Computed values

r2SCAN gives tetragonal ScIr2SiB (space group I4mm, #107) a reflectance (450 nm) of 46 %, a reflectance (550 nm) of 48 %, a reflectance (633 nm) of 47 % and a reflectance (650 nm) of 47 %.
r2SCAN predicts that CaYPd4In2 (space group P-6m2) has a reflectance (450 nm) of 43 %, a reflectance (550 nm) of 45 %, a reflectance (633 nm) of 60 % and a reflectance (650 nm) of 64 %.
r2SCAN gives BaCu6Sn2 (space group P4/mmm) a reflectance (450 nm) of 54 %, a reflectance (550 nm) of 64 %, a reflectance (633 nm) of 65 % and a reflectance (650 nm) of 64 %.
r2SCAN gives MnNi3Al4 (space group P4/mmm) a reflectance (450 nm) of 46 %, a reflectance (550 nm) of 42 %, a reflectance (633 nm) of 46 % and a reflectance (650 nm) of 48 %.